Simulation summary

[optB88-vdW//rev-vdW-DF2] elementary step HCO* + * → CO* + H* on Mo(110) (remark: the same calculation in rev-vdW-DF2 missed its lab check): transition-state energy relative to the adsorbed reactant = 0.70 eV